Computed values

At the HISS level, a (001)-oriented Ca4IrCu surface [C2/c, monoclinic] (8.0 Å thick layer) (remark: doubtful: it includes the strain energy of another functional's geometry) shows a surface energy σ of 0.68 J m⁻².
At the PBEsol level, a (100)-oriented Pt2CuGa surface [I4/mmm, tetragonal] (4.0 Å thick layer) shows a surface energy σ of 1.94 J m⁻².
At the MACE-MPA-0 (machine-learned potential) level, the (11-20) surface of ScBN2 [P3m1] (9.1 Å film) shows a surface energy σ of -1.19 J m⁻².
At the r2SCAN level, a (11-20)-oriented NaRhS2 surface [P-3m1, trigonal] (10.8 Å thick layer) shows a surface energy σ of 1.11 J m⁻².
According to PET-MAD-S 1.6 (machine-learned potential), the (110) surface of ScAu2Si [Cmcm] (11.1 Å film) has a surface energy σ of 1.54 J m⁻².
At the WC level, a (100)-oriented MgAg2GeTe4 surface [I-42m, tetragonal] (12.7 Å thick layer) (remark: doubtful: it includes the strain energy of another functional's geometry) shows a surface energy σ of 0.49 J m⁻².
According to PBEsol, a (110)-oriented SrSiAs2 surface [I-42d, tetragonal] (5.0 Å thick layer) has a surface energy σ of 0.56 J m⁻².
According to HSE06, a (001)-oriented Ti2Pd5 surface [C2/c, monoclinic] (10.6 Å thick layer) (remark: doubtful: it includes the strain energy of another functional's geometry) has a surface energy σ of 1.77 J m⁻².
According to PBEsol, a (001)-oriented V2Au surface [C2/m, monoclinic] (11.8 Å thick layer) has a surface energy σ of 1.81 J m⁻².
At the PET-OMat-S (machine-learned potential) level, a (010)-oriented TaMoSi surface [Ima2, orthorhombic] (9.0 Å thick layer) shows a surface energy σ of 2.81 J m⁻².
According to HSE06, the (110) surface of Hf5Ru4Co [P4/mmm] (9.1 Å film) (remark: doubtful: it includes the strain energy of another functional's geometry) has a surface energy σ of 2.43 J m⁻².
At the MACE-MPA-0 (machine-learned potential) level, a (100)-oriented rutile germanium dioxide surface (4.4 Å thick layer) shows a surface energy σ of 0.84 J m⁻².
At the r2SCAN level, a (110)-oriented MgRuRhSi surface [F-43m, cubic] (6.3 Å thick layer) shows a surface energy σ of 1.90 J m⁻².
According to PET-OMat-S (machine-learned potential), a (100)-oriented FePtPdNi surface [I-4m2, tetragonal] (7.6 Å thick layer) has a surface energy σ of 1.94 J m⁻².
According to PBEsol, a (11-20)-oriented Ti2Ru3Sb2 surface [R3m, rhombohedral] (10.9 Å thick layer) has a surface energy σ of 1.90 J m⁻².
According to r2SCAN, a (110)-oriented Ca2Ge3O8 surface [C2/m, monoclinic] (5.1 Å thick layer) has a surface energy σ of 0.90 J m⁻².
According to PET-OMat-S (machine-learned potential), a (110)-oriented InSn2Te4 surface [I-42d, tetragonal] (11.1 Å thick layer) has a surface energy σ of 0.09 J m⁻².
According to PET-MAD-S 1.6 (machine-learned potential), a (100)-oriented Fr5AuBr4 surface [I4/mmm, tetragonal] (7.8 Å thick layer) has a surface energy σ of 0.17 J m⁻².
At the sX-LDA level, a (100)-oriented Pt4ZnAl3 surface [I4/mmm, tetragonal] (10.0 Å thick layer) (remark: doubtful: it includes the strain energy of another functional's geometry) shows a surface energy σ of 1.44 J m⁻².
At the HSE12 level, a (11-20)-oriented RhPtCu2 surface [R3m, rhombohedral] (5.3 Å thick layer) (remark: doubtful: it includes the strain energy of another functional's geometry) shows a surface energy σ of 1.98 J m⁻².
At the EAM (force field) level, a (10-10)-oriented Ti3Mo3Al2 surface [R32, rhombohedral] (4.1 Å thick layer) shows a surface energy σ of 1.44 J m⁻².
At the r2SCAN level, a (010)-oriented In2GaP2Sb surface [Imm2, orthorhombic] (12.5 Å thick layer) shows a surface energy σ of 0.72 J m⁻².
According to r2SCAN+D3(BJ)-ATM, a (110)-oriented Mg5Pd4Sn surface [P4/mmm, tetragonal] (6.6 Å thick layer) (remark: doubtful: it includes the strain energy of another functional's geometry) has a surface energy σ of 1.26 J m⁻².
According to r2SCAN+SOC, the (11-20) surface of SrMgZn2Ge2 [P-3m1] (10.7 Å film) (remark: doubtful: it includes the strain energy of another functional's geometry) has a surface energy σ of 0.70 J m⁻².
At the PBEsol level, a (010)-oriented ZrTi2Nb6 surface [C2/m, monoclinic] (4.6 Å thick layer) shows a surface energy σ of 2.05 J m⁻².
According to SevenNet-0 (machine-learned potential), a (11-20)-oriented SrPbSe2 surface [R-3m, rhombohedral] (8.7 Å thick layer) has a surface energy σ of 0.42 J m⁻².
At the r2SCAN level, a (110)-oriented Rb2HgO2 surface [I4/mmm, tetragonal] (5.8 Å thick layer) shows a surface energy σ of 0.19 J m⁻².
According to PBEsol, a (100)-oriented YScIn2N4 surface [I-4m2, tetragonal] (11.8 Å thick layer) has a surface energy σ of 0.95 J m⁻².
According to PBEsol, a (101)-oriented Ti4IrCo surface [P4/mmm, tetragonal] (11.5 Å thick layer) (remark: doubtful: the cell isn't fully relaxed) has a surface energy σ of 2.51 J m⁻².
According to r2SCAN+D3(BJ)+SOC, a (110)-oriented ZnHfN2 surface [I-42d, tetragonal] (8.3 Å thick layer) (remark: doubtful: it includes the strain energy of another functional's geometry) has a surface energy σ of 2.05 J m⁻².
According to HSEsol, a (100)-oriented LaPdSb2 surface [P4/nmm, tetragonal] (4.5 Å thick layer) (remark: doubtful: it includes the strain energy of another functional's geometry) has a surface energy σ of 0.88 J m⁻².
At the PET-OMat-S (machine-learned potential) level, the (100) surface of BaCu2Si [Pmmn] (4.2 Å film) shows a surface energy σ of 0.76 J m⁻².